We ran DFT (LDA) on monoclinic cobalt monogermanide (+1.6% biaxial strain in the (001) plane) and found that its density of states within about 0.2 eV of the Fermi level is 0.562 states/eV per atom, its energy relative to the unstrained cell is 6.829 meV/atom and its mean in-plane stress, positive in tension is 5.328 GPa.

When the rubidium platinum oxide Rb3PtO2 (P42/mnm) is calculated with MACE-MPA-0 (machine-learned potential), the volume is 25.9 Å³ per atom.

When K4SbTaO6 (P3) is calculated with SevenNet-l3i5+D3(BJ) (machine-learned potential), the volume is 17.1 Å³ per atom.

When the hafnium molybdenum nitride HfMoN2 (P-6m2) (-1% uniaxial strain along [1-100]) is calculated with DFT-PBE, the lattice constant a is 2.938 Å, the lattice constant c is 5.834 Å, the density is 11.44 g/cm³, the mean distance to the nearest neighbour is 2.201 Å, the shortest distance from N to its first shell of neighbours is 2.165 Å and the longest distance from N to its first shell of neighbours is 2.317 Å.

When the thallium tin lead iodide Tl2SnPbI6 (P4/mmm) is calculated with PW91, the hole mass (harmonic mean over directions) is 0.046 m_e.

When the lead calcium tin oxide PbCaSn2O6 (P4/mmm) is calculated with MACE-MPA-0 (machine-learned potential), the shear modulus (Hill average) is 80.95 GPa, the Young's modulus (Hill average) is 205.6 GPa, the elastic constant C11 is 274.8 GPa, the elastic constant C12 is 86.95 GPa, the elastic constant C13 is 84.74 GPa and the elastic constant C33 is 275.5 GPa.

We ran MACE-MPA-0 (machine-learned potential) on the manganese aluminum carbide Mn2AlC2 (Cmmm) (remark: doubtful: it relaxed to a cell whose proportions differ from the given one's by over 8%; without LO-TO splitting) and found that its highest zone-center phonon frequency is 486 cm⁻¹.

When Al6SiGe (P-6m2) (-1.5% uniaxial strain along [1-100]) is calculated with DFT-PBE (remark: doubtful), the energy relative to the unstrained cell is 1.419 meV/atom.

When intermetallic CaAl2 (I4/mmm) is calculated with DFT-PBE, the formation energy is -0.13 eV per atom. Experiment gives CaAl2 (Fd-3m) a formation enthalpy of -100 kJ/mol.

We ran DFT-PBEsol on Cd5S3Se2 (R3m) (+1.5% uniaxial strain along [0001]) and found that its hole mass (harmonic mean over directions) is 0.240 m_e, its energy relative to the unstrained cell is 1.044 meV/atom and its uniaxial stress, positive in tension is 0.992 GPa.

We ran DFT-PBEsol on intermetallic Hg2In (I4/mmm) and found that its formation energy is -0.03 eV per atom.

We ran DFT-PBEsol on the silver tin antimonide Ag12Sn3Sb (Pmm2) (+1% uniaxial strain along [100]) and found that its longest distance from Sb to its first shell of neighbours is 3.004 Å and its mean transverse strain is -0.378 %.